DFT results

Formula, Space group, System, Method, Remark, Result, experiment
Al2SSe2, Cc, +1% uniaxial strain along [001], PBEsol, doubtful, hole effective mass (harmonic mean over directions) 0.766 mₑ, -
potassium tin arsenide KSnAs, P63mc, -1% equibiaxial strain in (10-10), LDA, -, effective mass of electrons 0.10 mₑ, -
gadolinium silver oxide GdAgO2, R-3m, -, PBEsol, -, enthalpy of formation -2.27 eV atom⁻¹, -
gamma′-Ni3Al, -, -, vdW-DF2, -, atomic volume 12.1 Å^3/atom, -
Zr2TiV6Mn3, Immm, -0.5% uniaxial strain along [001], r2SCAN, -, density of electronic states g(E) within roughly 0.4 eV on either side of the Fermi level 0.981 states/eV per atom; strain energy 0.204 meV/atom; σ_uniaxial (tensile > 0) -1.112 GPa, -
intermetallic NbZrAl4, F-43m, -, PET-OMAD-S (machine-learned potential), -, polycrystalline P-wave velocity 6.823 km/s; transverse acoustic velocity v_T in polycrystalline form 4.138 km/s; elastic Debye temperature θ_D 536.3 K, -
Y2TeO6, I-42m, -, HSE06, -, mass density 5.203 g/cm^3; average nearest-neighbour interatomic distance 2.006 Å; unit-cell parameter a 4.050 Å; c-axis length 15.62 Å; ⟨d⟩ from the Te site to its 4 NNs 1.798 Å, -
calcium iron palladium germanide CaFePdGe2, I-4m2, -, PET-OMat-S (machine-learned potential), not the ground state, C44 45.37 GPa; VRH Poisson's ratio 0.252; polycrystalline P-wave velocity 4.391 km/s; transverse acoustic velocity v_T in polycrystalline form 2.527 km/s; elastic Debye temperature θ_D 319.4 K, -
SrPbMgH6, P3m1, -, r2SCAN, -, enthalpy of formation -0.15 eV atom⁻¹, -
α-HgS, -, +1.5% biaxial (11-20) strain at constant perpendicular cell length, HSE06+D3, doubtful: two programs disagree under rev-vdW-DF2, theoretical electronic band gap 2.66 eV, unstrained HgS (P3121): band gap = 2.0 eV (red form)
vanadium ruthenium molybdenum nitride VRu2MoN4, P-3m1, -, r2SCAN, -, atomic volume 9.7 Å^3/atom, -
magnesium titanium selenide Mg6TiSe8, Fm-3m, -, r2SCAN+rVV10, -, hole effective mass (harmonic mean over directions) 0.478 mₑ, -
ordered Zr0.75Ti0.25O2, Cmmm, -, MACE-MPA-0 (machine-learned potential), -, enthalpy of formation -3.38 eV atom⁻¹, -
intermetallic Rh3AgCu2Al2, Pmmm, +1.6% [010] uniaxial strain, PBEsol, -, atomic volume 13.3 Å^3/atom, -
VTiPtSe6, P3m1, -, r2SCAN+rVV10, -, density of electronic states g(E) within roughly 0.2 eV on either side of the Fermi level 0.371 states/eV per atom; degree of spin polarisation around E_F 51.80 %; largest local spin magnetic moment μ_spin 1.519 μ_B, -
Nb2Se5, Pmmn, -, r2SCAN+D3(BJ), -, enthalpy of formation -0.55 eV atom⁻¹, -